Crystal & Case & Method & Remark & Result \\
\hline
bare TiN(100) slab & reaction Ru(EtCp)(NC4H4) → C11H12NRu* + H* (by C-H scission, on the surface's metal atoms; Ru(EtCp)(NC4H4) = (ethylcyclopentadienyl)(pyrrolyl)ruthenium) at a full inhibitor layer of acetic acid (bound by AcOH → C2H3O2* + ½ H2; 5.6 per nm²), less one molecule per cell,, simulation cell cross-section 1.78 nm² & r²SCAN+rVV10 & not checked against measurements; from a constrained structure, not a true saddle; its electronic state is in doubt & activation energy from the adsorbed state 1.69 eV \\
bare cubic TaN(100), distorted & reaction Ru(EtCp)(NC4H4) → Ru(EtCp)* + NC4H4* (Ru(EtCp)(NC4H4) = (ethylcyclopentadienyl)(pyrrolyl)ruthenium), 1.54 nm² cell, gas at 10 Pa & transition-state theory on optB88-vdW//r²SCAN+rVV10 & r2SCAN+rVV10 missed its lab check on sticking probabilities; a higher saddle may lie on the way; a structure isn't fully relaxed; its electronic state is in doubt; the ideal slab's distortion is peculiar to this cell & log10 of the backward rate constant (s⁻¹) at 250 °C 5.8 \\
amorphous Ta2O5 with 4.7 OH per nm², carrying the product of O-H* + RuCp2 → O-Ru(C5H5)* + CpH & H2 adsorbed, 1.27 nm² cell & ωB97M-V//r²SCAN+rVV10 & not checked against measurements; a bond of the adsorbed molecule is much longer than in the gas; one patch of a glass that a learned potential made; the reference surface relaxed to a lower form; the slab has a lower form & molecular adsorption energy (negative if bound) -0.55 eV \\
hydroxylated rutile SnO$_{2}$(110) carrying 4.7 terminal OH per nm² and 4.7 bridging OH per nm² & reaction O-H* + Ru(EtCp)2 → O-Ru(EtCp)* + EtCpH (Ru(EtCp)2 = bis(ethylcyclopentadienyl)ruthenium), simulation cell cross-section 1.29 nm² & r²SCAN+rVV10 & this method missed its lab check on barriers; sensitive to the slab's thickness & energy of the transition state with respect to the separated reactants 1.32 eV \\
methylated a-SiO$_{2}$ slab modeling SiOCH, bearing 2.8 Si-CH$_{3}$ groups and 1.4 OH groups per nm² & reaction O-H* + Ir(MeCp)(chd) → O-Ir(MeCp)(chd·H)* (Ir(MeCp)(chd) = (1,3-cyclohexadiene)(methylcyclopentadienyl)iridium), simulation cell cross-section 1.45 nm² & HSE06-D3(BJ)//r²SCAN+rVV10 & not checked against measurements; one patch of a glass that a learned potential made; the slab may have a lower form & reaction energy from the separated reactants to the adsorbed products -0.56 eV \\
amorphous MoO3 with 4.1 OH per nm² (a model of molybdenum's native oxide), carrying the product of MoOCl4 → MoOCl3* + Cl* & H2 adsorbed, simulation cell cross-section 1.46 nm² & transition-state theory on rev-vdW-DF2//r²SCAN+rVV10 & not checked against measurements; one patch of a glass that a learned potential made; the precursor's own reaction is doubtful & 150 °C rate constant for desorption as the intact molecule, as log10(k/s⁻¹) 12.0; 250 °C rate constant for desorption as the intact molecule, as log10(k/s⁻¹) 11.9; 350 °C rate constant for desorption as the intact molecule, as log10(k/s⁻¹) 11.8; 450 °C rate constant for desorption as the intact molecule, as log10(k/s⁻¹) 11.7 \\
clean (100) surface of copper & reaction Ru(tmm)(CO)3 → Ru(tmm)(CO)2* + CO* (Ru(tmm)(CO)3 = tricarbonyl(trimethylenemethane)ruthenium) at a full inhibitor layer of butanethiol (bound by BuSH → C4H9S* + ½ H2; 5.9 per nm²), simulation cell cross-section 1.01 nm² & optB88-vdW//r²SCAN+rVV10 & not checked against measurements; a higher saddle may lie on the way; a surface atom is drawn up, over an unknown barrier; an unconfirmed saddle & energy of the transition state with respect to the separated reactants 2.31 eV; activation energy from the adsorbed state 2.79 eV; ΔE$_{TS}$ = E$_{TS}$(with inhibitor) − E$_{TS}$(without inhibitor), best site on each surface 2.78 eV \\
hydroxylated m-ZrO$_{2}$(-111) with 4.5 bridging OH/nm² & reaction C2H5O* + H2O → EtOH + OH* at a full inhibitor layer of ethanol (bound by EtOH + OH* → C2H5O* + H2O; 4.5 per nm²), surface cell area 1.33 nm², p = 10 Pa & transition-state theory on r²SCAN+rVV10 & this method missed its lab check on layers' densities and losses; a lower path may exist & Arrhenius E$_{a}$ of the reaction from the adsorbed state at 250 °C 0.84 eV; log10 of the first-order pre-exponential factor for reaction of the adsorbed species in s⁻¹ at 250 °C 12.9; common logarithm of the forward reaction rate coefficient (per second, from the adsorbed state) at 250 °C 4.8; log10 of the reactive sticking coefficient at 250 °C -1.8 \\